Calculated properties

Q: What does ωB97M-V//ωB97X-D3(BJ) give for gaseous Mn(EtCp) (name: (ethylcyclopentadienyl)manganese)?
A: The weight of Mn-centered 4s orbitals in the relaxed anion's excess-electron orbital is 87 %, the fraction of the relaxed anion's excess-electron orbital outside the occupied free-atom shells is 9 % and the root-mean-square radius of the excess electron's orbital at the optimized anion geometry is 2.3 angstrom.